tetragonal Pd3Au (100) surface in No. 139, thickness t = 7.9 Å / r2SCAN / specific surface energy 1.62 J m-2
orthorhombic YGa4 (100) surface in No. 74, thickness t = 8.8 Å / PBEsol / specific surface energy 0.97 J m-2